With rev-vdW-DF2//r2SCAN+rVV10, we obtain for (cyclopentadienyl)trimethoxohafnium adsorbed on a full inhibitor layer of bis(dimethylamino)dimethylsilane (bound by SiMe2(NMe2)2 → SiC4H12N* + C2H6N*; 1.3 per nm²), less one molecule per cell, on clean tungsten (110) surface (A = 1.48 nm² per cell) (remark: not checked against measurements) a molecular E_ads, negative for exothermic adsorption of -2.27 eV. Calculations on CF₃COOH on the hydroxylated (0001) face of alpha-phase Al₂O₃ bearing 15.3 bridging OH nm⁻² (molecularly adsorbed at 0.73 per nm²) with HSE06-D3//r2SCAN+rVV10 (remark: not checked against measurements; partly dissociated, with a bond stretched by over 18%) yield a binding energy to the surface (negative if bound) of -1.16 eV. With r2SCAN + defect scattering theory, we obtain for NiSi (Pnma, No. 62) (remark: not checked against measurements; this defect holds the excess only above a site fraction of about 1e-02 at 400 °C) a dilute-limit residual resistivity increase per at.% of excess Si, off-stoichiometry accommodated by Si antisites on the Ni sublattice of 22.4 μΩ cm. With r²SCAN, we obtain for N vacancy close to the Si(001)/Si₄O₅N₂ interface (3-coordinated site (all Si) in amorphous Si₄O₅N₂, 1.7 Å away from interface 1) (remark: one site in one model; a metastable level in HSE06; a lower state of another sort isn't counted; not converged with the cell's size; the same calculation in HSE06 missed its lab check) a trap energy ET − EV for the 0/-1 transition, referenced to the Si valence band of 0.04 eV. With r²SCAN, we obtain for F_O–Hᵢ in zircon-type HfSiO₄ (charge 0, C1 symmetry, local vibrational mode: the 3rd highest of 4, mostly of atoms other than the defect's H and F, in a phonon gap) (remark: its lab check passed, but had no case like this) an ω_harm of 854 1/cm, a harmonic wavenumber for a supercell of 96 lattice sites with single-k-point sampling of 852 1/cm and a harmonic LVM frequency ω after D-for-H substitution at the defect of 845 1/cm. Calculations on an O atom (bonded to 1 In, 1 Ga and 2 Zn at 1.89 to 2.14 Å) in In-Ga-Zn oxide (amorphous, 2:1:1 metal atomic ratio) (defect-free, melt-quenched sample 7) with r²SCAN (remark: such values missed their lab check; a learned potential made the glass) yield a ¹⁷O quadrupole coupling constant (C_Q) of 3.28 MHz and a quadrupolar asymmetry parameter ηQ of 0.48. With PBE0-D3(BJ)//ωB97X-D3(BJ), we obtain for electron-impact cracking of B(SiH₃)₂ gas to B(SiH₃)⁺ + SiH₃ + 2e⁻ (remark: not checked against measurements) a thermochemical onset at 0 K of 11.61 eV. With r2SCAN+rVV10, we obtain for CH₄/aminated m-HfO₂(001) (3.8 μ-NH₂ and 3.8 μ-OH per nm²) (molecularly adsorbed at 0.95 per nm²) (remark: the surface is metastable, as it has a lower form) a Bader net charge on the adsorbed molecule or its fragments of -0.01 e and an adsorption-induced vacuum level shift of -0.03 eV. With rev-vdW-DF2, we obtain for an ordered monolayer of the alkene C20H40 (Si-H* + R-CH=CH2 → Si-CH2CH2R*, R = octadecyl) on (2×1) phase of H on Si(100) with all dimers doubly occupied (one H per dimer atom) (grafting density 3.38 molecules/nm², 2 per simulation cell) (remark: this kind of calculation missed its lab check; such tilts were far too large) a mean chain tilt from the substrate normal of 56 deg. Calculations on molecular O₂ at an interstitial site in a-In-Zn-O (In:Zn atomic ratio 1:3) (mean of void-adjacent sites) with HSE06 (remark: a learned potential made the glass; not checked against measurements, and a related check on crystals missed) yield a (0/2-) thermodynamic transition level below the conduction band edge of 0.53 eV, a (0/-) thermodynamic transition level below the conduction band edge of 0.75 eV and a (-/2-) thermodynamic transition level below the conduction band edge of 0.30 eV. With optB88-vdW//rev-vdW-DF2, we obtain for the reaction BH3* → BH2* + H* on Ru(0001) precovered with 11.8 F per nm² (1.02 nm² cell) (remark: not checked against measurements) a ΔEr (each adsorbed species calculated separately) of 0.49 eV. Calculations on CH₂OH* dissociation into CH₂* and OH* on Ni(111) with rev-vdW-DF2 (remark: this method missed its lab check) yield an activation energy (Ea) relative to the adsorbed reactant state of 0.63 eV. Calculations on gaseous Al(SiH3)Cl2 (name: dichloro(silyl)aluminium) with ωB97M-V//ωB97X-D3(BJ) yield a r_rms (ionized orbital, vertical ionization) of 2.1 angstrom. With B2GP-PLYP-D3(BJ)//ωB97X-D3(BJ), we obtain for the gas-phase dissociative ionization e⁻ + Et2S2 → CH3CH2SS + C2H5⁺ + 2 e⁻ (parent molecule: diethyl disulfide) (remark: not checked against measurements) a thermochemical onset at 0 K of 10.46 eV. Calculations on Lu-substituted wurtzite AlN (8.33% cation-site substitution) (fully relaxed, one Al₄₄Lu₄N₄₈ SQS, uniform switching through the layered hexagonal (P6_3/mmc) structure) with LDA (remark: not checked against measurements) yield an energy barrier to polarisation reversal, ΔEb of 168.4 meV per formula unit, an energy offset of the reversed-polarization state from the starting state, without dopant migration of 0.2 meV per formula unit and a ½ΔP on switching, c-axis component of 129.1 μC cm⁻². With RPBE ΔSCF on r2SCAN+rVV10 geometries, we obtain for a C atom (bonded to H, O and 2 C) of intact adsorbed iPrOH on adsorbate-free Mo(110) (adsorbed at a surface density of 0.89 × 10¹⁴ per cm²) a C 1s core-electron binding energy (CEBE) from EF on a scale anchored to one measured line of 286.71 eV. Calculations on gaseous Se(NMe2)⁺ (singlet, cation of: (dimethylamido)selenium) with PBE0-D3(BJ)//ωB97X-D3(BJ) yield a ΔE(singlet → triplet) excluding zero-point energy of 0.34 eV. With PBE0-D3(BJ), we obtain for the gas-phase reaction Ga(iPr)3 + H2O → Ga(iPr)2(OH) + C3H8 (remark: not checked against measurements; the barrier from the reactants' complex may be much higher) a ΔH^‡ at 298 K for one step, referenced to isolated reactants of 30.2 kJ mol⁻¹ and an entropy of activation at 298 K and 1 bar (elementary step, from separated reactants) of -154 J/(mol K). With HSE06, we obtain for Zr5Al3C (P63/mcm) (r2SCAN structure) a mean Fermi velocity vF of 4.58 ×10⁵ m/s. Calculations on one ruthenium atom on free-standing monolayer 1H-WSe₂ with oxygen in place of one selenium of the upper face with RPBE on r2SCAN+rVV10 geometries (remark: not checked against measurements; a trap on the path costs more to leave; assumes that the spin changes freely) yield a penetration barrier from above, relative to the landing site of 1.50 eV and a permeation barrier through the sheet from the lower side, relative to the adsorption site where the atom lands of 1.80 eV. With PBEsol on HSE06 geometries, we obtain for interstitial Ge in diamond-cubic Ge (Fd-3m) (at the measured lattice, charge +1, spin 1/2, about Cs symmetry, nucleus: Ge with 6 Ge at 2.47 to 2.88 Å, part of the defect, 2.49 Å from the atom with the most spin) (remark: this charge is never the stable one; the isotropic part lacks core polarization) an a_iso(⁷³Ge) of 0.20 MHz and a b(⁷³Ge) (hyperfine tensor with A∥ = a + 2b) of -3.11 MHz. With r2SCAN+rVV10, we obtain for wurtzite-type AlN with yttrium on 8.33% of the cation sites, segregated to every second (0001) plane (unstressed, Al₄₄Y₄N₄₈ simulation cell, collective (uniform) polarization switching through a layered hexagonal intermediate structure) a V/N_cation at the transition state of 20.67 Å³, a c/a ratio in the transition-state geometry of 1.279 and a theoretical bandgap (at the transition state) of 3.1 eV. With LAK + a wind-force scattering model, we obtain for the vacancy-mediated Pt self-diffusion jump in PtSi (Pnma, No. 62) (hop length 2.87 Å, hop vector (-0.5, 0, 0.12) in units of the lattice vectors a, b, c) (remark: the same calculation in r2SCAN missed its lab check; the crystal distorts easily, so it may depend on the cell; its sign is often wrong in transition metals) an electron-wind coefficient K = Z*_wind ρ for current along the jump (negative for a push along the electron flow) of -455 μΩ cm. With ωB97X-D3(BJ), we obtain for gaseous Si(OtBu)3⁻ (singlet, anion of: tris(tert-butoxo)silicon) a shortest Si–O bond length (central atom to ligand) of 1.718 angstrom, a largest Si–O separation between centre and ligand of 1.765 angstrom, a smallest ∠(O–Si–O) of 94 deg and a largest ∠O–Si–O of 102 deg.